Computed values

rev-vdW-DF2//r²SCAN+rVV10 run on NH2 adsorbed on amorphous SiO2 with 4.1 F per nm², coverage 0.69 per nm², intact (remark: not checked against measurements; one small patch, and a learned potential made the glass; the surface is metastable, as it has a lower form) finished: adsorption energy (negative if bound) = -0.44 eV
RPBE-D3//r²SCAN+rVV10 run on adsorbed SiCl4 on a hydroxylated α-Al2O3(1-102) slab with 4.1 terminal OH and 4.1 bridging OH per square nanometre, molecularly adsorbed at 0.82 per nm² (remark: not checked against measurements; at best metastable, as a reacted form is lower in r2SCAN+rVV10) finished: adsorption energy (negative if bound) = -0.83 eV
HSE06-D3//r²SCAN+rVV10 run on NH2 adsorbed on amorphous HfO2 with 6.7 F per nm², coverage 0.84 per nm², intact (remark: not checked against measurements; one small patch, and a learned potential made the glass; the surface is metastable, as it has a lower form; a bond of the surface opens) finished: adsorption energy (negative if bound) = -1.31 eV
RPBE-D3//r²SCAN+rVV10 run on B2H6 adsorbed on Si(100)-(2×1), with one OH and one H on each dimer, and every OH on the same side of the row, coverage 0.85 per nm², intact (remark: not checked against measurements) finished: adsorption energy (negative if bound) = -0.23 eV